DFT results

crystal; space group; system; functional; remark; volume per atom [Å^3/atom]
Rb2GeBr3Cl2I; Cm; Cm order with 50% unlike pairs; PET-MAD-S 1.6 (machine-learned potential); -; 32.8
ordered Mg0.25Cd0.75Te; Fmm2; -; DFT-PBEsol; -; 34.1
Cd4HgMgSe4Te2; Pmm2; at 6 GPa; DFT (r2SCAN); -; 27.6
Co5O8; F-43m; -; PET-OMat-S (machine-learned potential); -; 10.2
In3GaP2Sb2; Cm; -; DFT-PBEsol; -; 28.2
PrSbSc; I4/mmm; -; DFT-PBEsol; -; 26.6
Co3Ga2Mn; P-3m1; +1.2% [1-100] uniaxial strain; DFT (r2SCAN); -; 11.6
Cs3ErV2O8; P-3m1; -; PET-OMat-S (machine-learned potential); -; 19.8
B2FeNi; Imma; -; MACE-MPA-0 (machine-learned potential); -; 7.9
ordered Zr0.5Ti0.5O2; P2/c; -2% (010) biaxial strain; DFT (r2SCAN); -; 10.5
HfV2In; P4/mmm; -; DFT-PBEsol; "not the ground state; doubtful"; 16.7
AsBiS3; R3m; -; r²SCAN+D4; -; 23.2